DFT results

ZnCdHg$_{2}$SeS$_{3}$ (Cm) by r2SCAN -> elastic shear modulus 18 GPa, Young's modulus of elasticity 50 GPa
Cr$_{3}$Fe$_{2}$O$_{12}$(001) surface (P2$_{1}$/c) by r2SCAN+U+rVV10 -> ionization potential 8.14 eV
SnHf$_{3}$O$_{8}$ (P2) by r2SCAN, of the electrons alone, at long wavelengths -> n$_{max}$ − n$_{min}$ 0.068, refraction index 2.078
Ti$_{3}$RhTe$_{5}$ (P6$_{3}$mc) by r2SCAN+rVV10 -> volume per atom 23.6 Å3/atom
NbO$_{2}$ (niobium dioxide) (I4$_{1}$/amd) by r2SCAN -> bulk modulus B$_{0}$ 201 GPa; vs measured: NbO2 (tetragonal, I41/a): bulk modulus = 235.8 GPa (298 K, adiabatic, Hill average from single-crystal constants, ultrasonic pulse)
Cr2ZrTe4 (P-3m1) by r2SCAN+rVV10 -> D$_{calc}$ 6.64 g/cm3, signed distance to the hull of all other phases (positive above) 84 meV/atom, atomization energy per atom 3.95 eV per atom, density of states at the Fermi energy 0.30 per eV per atom
KMgTeCl (P21/c) by r2SCAN -> electronic contribution to the dielectric constant from r2SCAN 3.80
GaV$_{3}$Si$_{5}$(11$\bar{2}$1) surface (P3$_{1}$21) by r2SCAN -> surface energy γ 2.16 J/m²
GaAsO3 (R-3), (0001) surface by r2SCAN+rVV10 -> ionization potential 6.27 eV
GaY$_{5}$S$_{4}$ (Cmcm) by r2SCAN+rVV10 -> elastic shear modulus 48 GPa, Young's modulus of elasticity 122 GPa
perovskite BaZrS3 (Pnma) by r2SCAN+rVV10 -> volume per atom 24.9 Å3/atom
Pd$_{4}$Ni (I4/mmm) by r2SCAN -> volume per atom 14.2 Å3/atom